{"formula": "rhombohedral Zn₃Ga₂", "sg": "R3̄m, No. 166", "xc": "r2SCAN meta-GGA", "absorption of a small sphere in water (400 to 700 nm) [μm²/μm³]": 2.8, "absorption of a small sphere in water (700 to 1350 nm) [μm²/μm³]": 0.77}
{"formula": "orthorhombic Sc₆AsS₄", "sg": "Cmcm, No. 63", "xc": "r2SCAN meta-GGA", "interband ε2 (0.5 eV)": 70, "interband ε2 (0.75 eV)": 45, "interband ε2 (1 eV)": 35, "interband ε2 (1.25 eV)": 25, "interband ε2 (1.5 eV)": 15, "interband ε2 (2 eV)": 8.7}
{"formula": "C6H7NO5", "sg": "P-1", "xc": "r²SCAN+rVV10", "hole mass (at 21° from [111]) [m_e]": 7.1, "hole mass (at 17° from b) [m_e]": 9.4, "hole mass (at 12° from [10−1]) [m_e]": 24}
{"formula": "rhombohedral Sc₄Ga₃", "sg": "R3̄, No. 148", "xc": "r2SCAN meta-GGA", "field gradient Vzz (Ga) [×10²¹ V/m²]": 3.49, "field gradient's asymmetry (Ga)": 0.80, "quadrupole coupling size (Ga) [MHz]": 14.4, "highest NQR line (Ga) [MHz]": 7.94}
{"formula": "tetragonal DyNi₂P₂", "sg": "I4/mmm, No. 139", "xc": "r2SCAN meta-GGA", "elastic constant (C11) [GPa]": 289, "elastic constant (C12) [GPa]": 73.6, "elastic constant (C13) [GPa]": 113, "elastic constant (C33) [GPa]": 262, "elastic constant (C44) [GPa]": 116, "elastic constant (C66) [GPa]": 66.9}
{"formula": "orthorhombic Fe₆Ni₅Cu", "sg": "Cmmm, No. 65", "xc": "r2SCAN meta-GGA", "nearest neighbours (Fe–Fe) [Å]": 2.49, "nearest neighbours (Fe–Ni) [Å]": 2.50, "nearest neighbours (Ni–Cu) [Å]": 2.50}
{"formula": "monoclinic Hf₂ZrNiPd₃As₄", "sg": "Pm, No. 6", "xc": "r2SCAN meta-GGA", "calculated band gap with spin-orbit coupling [eV]": 0.00}
{"formula": "monoclinic Na₂PuSbTe₄", "sg": "P2/m, No. 10", "xc": "r²SCAN+rVV10 shifted to the HSE06 gap", "calculated onset above band gap [eV]": 0.72, "onset of direct absorption at 10 per μm [eV]": 2.50, "direct absorption at 589 nm [per μm]": 5.5, "efficiency of an ideal solar cell 0.5 μm thick by direct absorption [%]": 14.5}
{"formula": "rhombohedral CuTi₃S₆", "sg": "R3̄, No. 148", "xc": "r2SCAN meta-GGA", "elastic constant (C15) [GPa]": 7.7}
{"formula": "orthorhombic TmNiGa", "sg": "Pnma, No. 62", "xc": "r2SCAN meta-GGA", "electrons per atom (filled shells, Tm 5d)": 2.2, "band centre from the Fermi level (filled shells, Tm 5d) [eV]": -2.56, "electrons per atom (filled shells, Ni 3d)": 8.8, "band centre from the Fermi level (filled shells, Ni 3d) [eV]": -1.92, "electrons per atom (filled shells, Ga 4s)": 1.2, "band centre from the Fermi level (filled shells, Ga 4s) [eV]": -6.79}
{"formula": "monoclinic RbNiNpSe₃", "sg": "P2₁/m, No. 11", "xc": "HSE06 hybrid DFT", "calculated band gap [eV]": 0.00}
{"formula": "rhombohedral LiTl₃U₃S₈", "sg": "R3̄m, No. 166", "xc": "r²SCAN+rVV10", "volume [Å³/atom]": 27.0}
{"formula": "hexagonal Sc₄SiN₃", "sg": "P6₃/mmc, No. 194", "xc": "HSE06 hybrid DFT", "calculated band gap [eV]": 0.00}
{"formula": "monoclinic ZnBeSe₂", "sg": "Cm, No. 8", "xc": "HSE06 hybrid DFT", "calculated least direct gap [eV]": 3.51, "calculated band gap with spin-orbit coupling [eV]": 3.41}
{"formula": "monoclinic Ba₃Ga₂Ge₂", "sg": "C2/m, No. 12", "xc": "r2SCAN meta-GGA", "reflectance (450 nm) [%]": 44, "reflectance (550 nm) [%]": 42, "reflectance (633 nm) [%]": 40, "reflectance (650 nm) [%]": 40}
{"formula": "rhombohedral SrCaNF", "sg": "R3m, No. 160", "xc": "r²SCAN shifted to the HSE06 gap", "onset of direct absorption at 1 per μm [eV]": 2.80, "calculated onset above band gap [eV]": 0.07, "onset of direct absorption at 10 per μm [eV]": 3.49, "direct absorption at 589 nm [per μm]": 0.00, "efficiency of an ideal solar cell 0.5 μm thick by direct absorption [%]": 6.7}